{"compound": "rhombohedral Li2VNbO6 (lithium vanadium niobium oxide)", "space_group": "R-3, no. 148", "method": "SevenNet-l3i5 (machine-learned potential)", "lowest optical phonon at the zone centre (negative if imaginary) [cm⁻¹]": -237.1}
{"compound": "orthorhombic TiW2MoSi8 (titanium tungsten molybdenum silicide)", "space_group": "Cmmm, no. 65", "method": "PET-OMat-S (machine-learned potential)", "lowest optical phonon at the zone centre (negative if imaginary) [cm⁻¹]": 102.5}
{"compound": "orthorhombic CuInSSe", "space_group": "Pmm2, no. 25", "system": "ε_[100] = -2.25%, uniaxial", "method": "PBEsol", "lowest optical phonon at the zone centre (negative if imaginary) [cm⁻¹]": 53.16}
{"compound": "hexagonal Hf3Si3N8", "space_group": "P-6, no. 174", "method": "MACE-MPA-0 (machine-learned potential)", "lowest optical phonon at the zone centre (negative if imaginary) [cm⁻¹]": -151.3}
{"compound": "γ-molybdenum monocarbide", "space_group": "P-6m2, no. 187", "system": "shear strain of +2.25% between the [1-100] and [11-20] directions", "method": "PBE", "lowest optical phonon at the zone centre (negative if imaginary) [cm⁻¹]": 516.8}
{"compound": "trigonal GeSi2", "space_group": "P-3m1, no. 164", "system": "ε_biax = -2% in the (0001) plane", "method": "SevenNet-0 (machine-learned potential)", "lowest optical phonon at the zone centre (negative if imaginary) [cm⁻¹]": 86.57}
{"compound": "trigonal Zr4Sn2CN", "space_group": "P-3m1, no. 164", "method": "PET-OMat-S (machine-learned potential)", "lowest optical phonon at the zone centre (negative if imaginary) [cm⁻¹]": 66.30}
{"compound": "Cu3Au-type TiPt3", "method": "EAM (force field)", "lowest optical phonon at the zone centre (negative if imaginary) [cm⁻¹]": 92.20}
{"compound": "orthorhombic ordered Sn0.5Si0.5O2", "space_group": "Cmmm, no. 65", "method": "rev-vdW-DF2", "lowest optical phonon at the zone centre (negative if imaginary) [cm⁻¹]": 145.9}
{"compound": "hexagonal AlP (aluminum monophosphide)", "space_group": "P63mc, no. 186", "system": "lattice fixed to that of AlAs", "method": "PBEsol", "lowest optical phonon at the zone centre (negative if imaginary) [cm⁻¹]": 114.0}
{"compound": "tetragonal NiMgZn2 intermetallic", "space_group": "P4/mmm, no. 123", "method": "PBE", "lowest optical phonon at the zone centre (negative if imaginary) [cm⁻¹]": 123.8}
{"compound": "tetragonal Y2Lu5GaN8 (yttrium lutetium gallium nitride)", "space_group": "P4/mmm, no. 123", "method": "PBEsol", "lowest optical phonon at the zone centre (negative if imaginary) [cm⁻¹]": -205.7}
{"compound": "InAuSb2", "space_group": "R3m", "method": "PBE+D3(BJ)", "lowest optical phonon at the zone centre (negative if imaginary) [cm⁻¹]": 20.58}
{"compound": "orthorhombic GaB5N4As2", "space_group": "Amm2, no. 38", "method": "GFN1-xTB (tight binding)", "lowest optical phonon at the zone centre (negative if imaginary) [cm⁻¹]": -234.7}
{"compound": "NaCl-type silver monofluoride", "system": "ε_[001] = -1.2%, uniaxial", "method": "optB88-vdW", "remark": "doubtful", "lowest optical phonon at the zone centre (negative if imaginary) [cm⁻¹]": 158.1}
{"compound": "trigonal HfSnS4 (hafnium tin sulfide)", "space_group": "P-3m1, no. 164", "system": "ε_biax = +2.4% in the (0001) plane", "method": "PBE+D3(BJ)", "lowest optical phonon at the zone centre (negative if imaginary) [cm⁻¹]": 26.25, "mean electronic relative permittivity": 8.147}
{"compound": "rhombohedral ZrSiC2", "space_group": "R3m, no. 160", "method": "PET-MAD-S 1.6+D3(BJ) (machine-learned potential)", "lowest optical phonon at the zone centre (negative if imaginary) [cm⁻¹]": 153.2}
{"compound": "hexagonal TaW2N3 (tantalum tungsten nitride)", "space_group": "P-6m2, no. 187", "method": "PET-OMat-S (machine-learned potential)", "lowest optical phonon at the zone centre (negative if imaginary) [cm⁻¹]": 77.19}
{"compound": "trigonal GaAl2Sb2As", "space_group": "P3m1, no. 156", "system": "ε_biax = +3% in the (10-10) plane", "method": "PBE", "lowest optical phonon at the zone centre (negative if imaginary) [cm⁻¹]": 45.43}
{"compound": "trigonal MgZnPI", "space_group": "P3m1, no. 156", "system": "ε_biax = +1.6% in the (0001) plane, all other strains zero", "method": "AM05", "lowest optical phonon at the zone centre (negative if imaginary) [cm⁻¹]": 51.82}
{"compound": "trigonal SnNbS2Se2", "space_group": "P3m1, no. 156", "method": "PBE+D3(BJ)", "lowest optical phonon at the zone centre (negative if imaginary) [cm⁻¹]": 25.55}
{"compound": "cubic ordered AlAs0.25P0.75", "space_group": "P-43m, no. 215", "system": "ε_biax = +0.75% in the (111) plane", "method": "PBE", "lowest optical phonon at the zone centre (negative if imaginary) [cm⁻¹]": 122.3}
{"compound": "trigonal ordered ZnS0.5Te0.5", "space_group": "P3m1, no. 156", "system": "ε_biax = -2.25% in the (11-20) plane", "method": "LDA", "lowest optical phonon at the zone centre (negative if imaginary) [cm⁻¹]": 44.94}
{"compound": "PdPtNi2", "space_group": "P4mm", "method": "EAM (force field)", "lowest optical phonon at the zone centre (negative if imaginary) [cm⁻¹]": 96.13}